Computed values

Cu2GaO7SmSr2 (Ima2) was studied in r2SCAN meta-GGA, where its bulk modulus equals 127 GPa.
Within r2SCAN meta-GGA, Nb2Ru3Zn2 (C2/m) is found to have a quadrupole coupling size (Zn) of 13.7 MHz and a highest NQR line (Zn) of 3.72 MHz.
Ca3Na2PuS6 (C2/m) was studied in r²SCAN shifted to the HSE06 gap, where its refractive index at long wavelengths equals 2.25, its electronic permittivity equals 5.05, its refractive index at 589 nm equals 2.35, its birefringence at long wavelengths equals 0.139, its birefringence at 589 nm equals 0.029 and its onset of direct absorption at 1 per μm equals 1.95 eV.
K2HgS2 (Pbcm) was studied in HSE06 hybrid DFT, where its theoretical least direct gap equals 3.20 eV, its theoretical band gap with spin-orbit coupling equals 3.21 eV and its theoretical least direct gap with spin-orbit coupling equals 3.21 eV.
Within r2SCAN meta-GGA, Ca2MnS3 (Pnma) is found to have a mean Bader basin volume (Ca) of 13.7 Å³, a mean Bader basin volume (Mn) of 12.7 Å³ and a mean Bader basin volume (S) of 29.9 Å³.
Within r²SCAN+U+rVV10, C2H12Fe2N2O10P2 (P2_1/c) is found to have an elastic constant (C11) of 97.9 GPa, an elastic constant (C12) of 37.3 GPa, an elastic constant (C13) of 43.5 GPa, an elastic constant (C22) of 103 GPa, an elastic constant (C23) of 40.9 GPa and an elastic constant (C33) of 113 GPa.
Within r2SCAN meta-GGA, AlHf3Pt12 (P4/mmm) is found to have a states at the Fermi level of 0.29 per eV per atom.
SrMgAgGe2 (I-4m2) was studied in r2SCAN meta-GGA, where its plasma frequency equals 4.27 eV, its rms Fermi velocity equals 8.39 ×10⁵ m/s, its resistivity times mean free path equals 23.1 ×10⁻¹⁶ Ω m², its lowest plasma frequency equals 3.90 eV, its highest plasma frequency equals 4.44 eV and its resistivity times mean free path along best axis equals 22.2 ×10⁻¹⁶ Ω m².
Br9Nb3Rb2 (C2/m) was studied in r²SCAN+rVV10, where its formation energy equals -1.35 eV per atom.
Bi2NaSe6U (R3) was studied in r²SCAN+rVV10, where its mean electron effective mass equals 6.50 electron masses.
Within r2SCAN meta-GGA, Cu4Ge4La3 (Immm) is found to have a mean Bader basin volume (La) of 21.4 Å³, a mean Bader basin volume (Cu) of 15.6 Å³ and a mean Bader basin volume (Ge) of 22.8 Å³.
Within r2SCAN meta-GGA, LiO5RbSi2 (P2_1) is found to have a r2SCAN gap without the coupling of 5.53 eV.
PdSiZr4 (P4/mcc) was studied in r2SCAN meta-GGA, where its formation energy equals -0.63 eV per atom.
Within r2SCAN meta-GGA, Au2Mg4Sn (R-3m) is found to have a width of hyperbolic range of 0.00 eV and a mean interband ε2 from 800 to 2500 nm of 54.
Within r2SCAN meta-GGA, HfSnZn2 (P4/mmm) is found to have a mean interband ε2 from 800 to 2500 nm of 15.
AlGa5Ti4 (P4/m) was studied in r2SCAN meta-GGA, where its field gradient Vzz (Ti) equals 2.62 ×10²¹ V/m², its field gradient's asymmetry (Ti) equals 0.80, its quadrupole coupling size (Ti) equals 15.6 MHz, its highest NQR line (Ti) equals 3.12 MHz, its field gradient Vzz (Al) equals -2.33 ×10²¹ V/m² and its field gradient's asymmetry (Al) equals 0.00.
Within r2SCAN meta-GGA, Al13Zn16 (I-43m) is found to have a plasma frequency of 5.61 eV, a rms Fermi velocity of 8.77 ×10⁵ m/s and a resistivity times mean free path of 14.9 ×10⁻¹⁶ Ω m².
Within r2SCAN meta-GGA, AlCu3La2 (P6_3/mmc) is found to have an interband ε2 (3 eV) of 9.4 and an interband ε2 (5 eV) of 7.4.
Within r2SCAN meta-GGA, NiPt3RhW (Cmcm) is found to have a mean Bader basin volume (W) of 12.9 Å³, a mean Bader basin volume (Ni) of 10.4 Å³, a mean Bader basin volume (Rh) of 14.3 Å³ and a mean Bader basin volume (Pt) of 16.2 Å³.
AuNiSn6 (R-3) was studied in r2SCAN meta-GGA, where its states at Fermi level with spin-orbit coupling equals 0.42 per eV per atom.
Within r2SCAN meta-GGA, La4RhAl12 (Im-3m) is found to have a permittivity at 633 nm (ε1) of -0.55 and a permittivity at 633 nm (ε2) of 27.
Within r2SCAN meta-GGA, ScTi3 (P6_3/mmc) is found to have a mean spins with what they induce (Ti) of 0.15 μB.
F6In2Si (P6_3mc) was studied in r2SCAN meta-GGA, where its mean Bader basin volume (In) equals 26.9 Å³, its mean Bader basin volume (Si) equals 2.3 Å³ and its mean Bader basin volume (F) equals 14.4 Å³.
O6Pd2V (P4_2/mnm) was studied in HSE06 hybrid DFT, where its sizes of the largest moments within atomic spheres (V) equals 0.75 μB.
Within r2SCAN meta-GGA, AgAu4Zn3 (I4/mmm) is found to have an absorption of a small sphere in water (400 to 700 nm) of 21 μm²/μm³ and an absorption of a small sphere in water (700 to 1350 nm) of 1.2 μm²/μm³.
Within r2SCAN meta-GGA, SSi3Zr5 (P6_3/mcm) is found to have a states at the Fermi level of 0.34 per eV per atom.
Within r2SCAN meta-GGA, CuGa4Pd3 (R3) is found to have a field gradient Vzz (Pd) of 0.79 ×10²¹ V/m², a field gradient's asymmetry (Pd) of 0.33, a quadrupole coupling size (Pd) of 12.7 MHz, a highest NQR line (Pd) of 3.72 MHz, a field gradient Vzz (Cu) of 0.44 ×10²¹ V/m² and a field gradient's asymmetry (Cu) of 0.00.
Al4LaSc3 (Pmma) was studied in r2SCAN meta-GGA, where its interband ε2 (3 eV) equals 15 and its interband ε2 (5 eV) equals 6.4.
HoNa2PrSe4 (P2/m) was studied in r²SCAN+rVV10, where its distance to the next valence band equals 0.00 eV.
Within r²SCAN+rVV10, Sb2Te3 (C2/m) is found to have a mean Bader charge (Sb) of 0.57 e and a mean Bader charge (Te) of -0.38 e.
Within r2SCAN meta-GGA, Al7La3Ni4 (C2/m) is found to have a width of hyperbolic range of 0.00 eV and a mean interband ε2 from 800 to 2500 nm of 50.
B10CoTh2 (Pbam) was studied in r2SCAN meta-GGA, where its formation energy equals -0.64 eV per atom.